At the r2SCAN+D4 level, As₂Se₃(0001) (R-3m, rhombohedral) shows an ionization energy of 5.40 eV.
According to r2SCAN+rVV10, InHfSbS₅ (P2₁/m, monoclinic) has a crystal density of 4.63 g/cm^3, an E_hull (compound itself excluded from the hull) of 55 meV atom⁻¹ and an atomisation energy per atom of 4.41 eV atom⁻¹.
At the r2SCAN+U+rVV10 level, CrSn2O6 (Pbcn) shows a mean atomic volume of 10.9 Å3/atom.
At the r2SCAN meta-GGA level, LiGe(10-11) (R-3m, rhombohedral) shows a surface energy γ of 0.43 J m-2.
According to r2SCAN+rVV10, Ni₃RuSb₃ (C2/m, monoclinic) (without spin polarization) has a mean atomic volume of 16.1 Å3/atom.
At the a learned potential, on a structure that the potential relaxed and DFT didn't level, AlB₃C₃ (R-3c, rhombohedral) shows a V_MLIP (MLIP-relaxed geometry, not DFT-relaxed) of 8.74 Å3/atom, a MLFF formation energy E_form of the MLFF-optimised structure without DFT re-optimisation of -0.048 eV atom⁻¹ and a machine-learned force field energy above the hull of competing phases (MLFF-optimised geometry, not optimised by DFT) of 101 meV atom⁻¹.
According to r2SCAN meta-GGA, Sc2MoO5 (Pnnm) has a net magnetization of 0.00 μ_B/atom.
At the r2SCAN meta-GGA level, SmAgUO₅ (P2₁/c, monoclinic) shows a formation enthalpy of -2.90 eV atom⁻¹.
According to r2SCAN meta-GGA, Li₈NbSe₆ (R-3, rhombohedral) has a net magnetization of 0.07 μ_B/atom.
At the r2SCAN+rVV10 level, YBiO (I4/mmm, tetragonal) shows a net magnetization of 0.00 μ_B/atom.
At the r2SCAN meta-GGA level, SrZn₂MoN₄ (P4₁2₁2, tetragonal) shows a net magnetization of 0.00 μ_B/atom.
According to r2SCAN meta-GGA, Ba₂SrAl₂N₄ (Fmmm, orthorhombic) has a formation enthalpy of -0.97 eV atom⁻¹.
According to r2SCAN+U+rVV10, CrMoF₇ (P2₁/c, monoclinic) has a mean atomic volume of 12.3 Å3/atom.
According to r2SCAN+rVV10, Li₂Mg₄BiSbTe₂ (Cm, monoclinic) has a G of 18 GPa and a Young modulus of 46 GPa.
According to r2SCAN meta-GGA, Li12AgTi5Si6O29 (Cm) has a crystal density of 3.20 g/cm^3, an E_hull (compound itself excluded from the hull) of 37 meV atom⁻¹ and an atomisation energy per atom of 5.72 eV atom⁻¹.
According to r2SCAN meta-GGA, GdMoO₅ (P2₁/c, monoclinic) has a mean atomic volume of 14.9 Å3/atom.